The band of the Si-O stretch of OH bonded to Si (the 2nd highest in wavenumber of 3 such; one mode per cell) at the reacting site after the step O-SiHCl2* + H2O → O-SiHCl(OH)* + HCl (earlier: SiHCl3 binds at O-H and loses Cl as HCl) on a-SiO₂ surface at a coverage of 4.1 OH/nm² (1.5 nm² cell) was studied in r²SCAN+rVV10 (remark: such values missed their lab check in r2SCAN+rVV10; one small patch, and a learned potential made the glass; the product may have lower forms), where its harmonic wavenumber equals 985 cm-1.

The band of the twist of BH2 bonded to two Si (one mode per cell) at the reacting site after the step BH3(g) + H* → BH2* + H2(g) (at a surface Si atom) on hydrogen-terminated Si(001) 2×1 surface (2.4 nm² cell) was studied in DFT (PBEsol) (remark: the product may have lower forms), where its harmonic wavenumber equals 642 cm-1.